Computed values

When Si on Sn's site in rutile SnO2 (P42/mnm) (charge 0, D2h symmetry) is calculated with r2SCAN, the interatomic distance d_Si–O from the defect Si, averaged over 6 adjacent O atoms is 1.857 angstrom and the total magnetic moment (spin contribution) is 0 μB.